Calculations on the (311) Cu3Au-type Pt3Sn surface (d_slab = 3.6 Å) with PET-MAD-S 1.6 (machine-learned potential) yield a surface energy of 1.58 J/m².
Calculations on a two-dimensional crystal of rhombohedral TiP2S6 [R3, no. 146] (2 layers thick) with HSE06+D3 yield an electron affinity of 4.71 eV.
With PBEsol+SOC, we obtain for tetragonal Ni8Al [I4/mmm, no. 139] a magnetic moment of 0.31 μB per atom.
With r2SCAN+rVV10, we obtain for monoclinic Sc3AsSe [P2_1/m, no. 11] (remark: doubtful: it includes the strain energy of another functional's geometry) a formation energy of -1.36 eV per atom.
With r²SCAN, we obtain for the (010) surface of Sc3SiTe2 [C2/m] (18.0 Å film) a work function of 3.72 eV.
With MS-PBEl, we obtain for the (10-10) trigonal Pb5CdS6 surface [P-3m1, no. 164] (d_slab = 10.7 Å) an ionization energy of 4.83 eV.
With HISS, we obtain for the (110) orthorhombic La2RhPdGe4 surface [Amm2, no. 38] (d_slab = 6.2 Å) a calculated band gap of 0.00 eV.
Calculations on a (110) film of YbIr (about 12 Å thick, with Ag for the outermost Ir) with GGA-PBEsol (remark: doubtful) yield a density of states within about 0.2 eV of the Fermi level of 0.447 states/eV per atom.
Calculations on an Au_Al center in orthorhombic Pd2Al [Pnma, no. 62] (substitution level 1/8) with GGA-PBEsol yield a substitution energy of 2.41 eV.
With PET-OMat-S (machine-learned potential), we obtain for triclinic Cu3AgHg2Si2S8 [P1, no. 1] a formation energy of -0.37 eV per atom.
Calculations on a neutral H_i center in triclinic Sb6Se4Te5 [P-1, no. 2] (30 atoms/cell) with r2SCAN+D3(BJ) yield a largest shift of a host atom of 0.263 Å.
Calculations on the (001) surface of ε-FeSi [P213] (8.8 Å film) with r²SCAN yield a magnetic moment of 0.76 μB per atom.
Calculations on a Na_Ti center in alpha2-Ti3Al (substitution level 1/18) with DFT-LDA (remark: doubtful) yield a net spin moment of the cell of 0.290 μB and a largest spin moment on one atom of 0.068 μB.
Calculations on the (100) orthorhombic Nb4Pt surface [Fmmm, no. 69] (d_slab = 6.9 Å) with WC yield a work function of 3.43 eV.
Calculations on the (100) monoclinic Fe3Pt4Ni2 surface [C2/m, no. 12] (d_slab = 11.8 Å) with AM05 yield a magnetic moment of 1.29 μB per atom.
Calculations on the (010) surface of ScBiSe3 [P21/m] (3.9 Å film) with HSEsol yield an electron affinity of 3.83 eV.
With MACE-MPA-0 (machine-learned potential), we obtain for tetragonal Au12Cu3Zn [P4/mmm, no. 123] a bulk modulus of 130 GPa.
With r²SCAN, we obtain for a Mn_Hf center (site 3 of 3) in trigonal Hf5TiC6 [P-3m1, no. 164] (substitution level 1/20) a lattice constant a of 3.239 Å, a lattice constant c of 15.83 Å, a mean distance from the doped site to its 6 nearest neighbours of 2.253 Å and a change in volume per atom of -1.008 %.
Calculations on a neutral V_Mg center in trigonal CaMgIn [P31m, no. 157] (27 atoms per supercell, pure elements as reference) with GGA-PBEsol yield a formation energy of 1.41 eV.
With r2SCAN+D3(BJ), we obtain for a sheet of Bi3Te4 [R-3m] (1 layer) a calculated band gap of 0.00 eV.
With r²SCAN, we obtain for an As_O center in a sheet of GeO (with 25% arsenic) a height between the outermost atoms of 3.086 Å, a mean distance from the doped site to its 3 nearest neighbours of 2.628 Å and a change in area per atom of -1.895 %.
With GGA-PBEsol, we obtain for monoclinic Fe5Co3B8 [Cm, no. 8] a density of states within about 0.4 eV of the Fermi level of 0.732 states/eV per atom, a spin polarisation near the Fermi level of -55.35 %, a largest spin moment on one atom of 1.089 μB and an energy of mixing from FeB and CoB in the Pnma structure of 18.88 meV/atom.
Calculations on the (11-20) hexagonal Y2TeS surface [P6_3/mmc, no. 194] (d_slab = 6.0 Å) with r2SCAN+SOC yield a density of states within about 0.2 eV of the Fermi level of 0.513 states/eV per atom.
With HSE, we obtain for the (110) surface of SrY4In5 [P4/mmm] (8.0 Å film) (remark: doubtful: it includes the strain energy of another functional's geometry) a surface energy of 0.82 J/m².